First-principles data

a vacuum-separated ZrO2 (111) slab containing 5 cation planes and constructed from the nonpolar orthorhombic structure (space group Pbcn) (indices for (a, b, c) = (5.0, 5.6, 5.2) Å, substitutional NH on O sites, 2 per 48 Å² on each side) was studied in one-shot HSE06 on r2SCAN+rVV10 orbitals and geometries (remark: not checked against measurements; the Pbcn crystal isn't quite a minimum; it may have no barrier to the lower form; only metastable), where its E_surf (mean of both faces, relative to the crystal and free NH3 and H2O at 0 K) equals 2.05 J m-2, its ΔE vs. bulk m-phase (P21/c) and free NH3 and H2O at 0 K equals 724.8 meV per cation and its total-energy change per substitution of NH for O on the bare film, with uptake of NH3 and release of H2O (negative when energetically favoured) equals 1.247 eV.

a free-standing (111) film of 8 cation layers cut from non-polar orthorhombic (Pbcn) HfO2 (indexed on a 4.9 × 5.7 × 5.2 Å cell, bare) was studied in r2SCAN+rVV10 (remark: not checked against measurements), where its E_surf (mean of both faces) equals 1.71 J m-2, its ΔE_tot w.r.t. the bulk P21/c phase equals 440.8 meV per cation, its total energy of the corresponding bulk phase relative to the bulk m-phase (P21/c) equals 120.4 meV per cation and its vacuum-level difference ΔE_vac between the two sides (absolute value) equals 0.00 eV.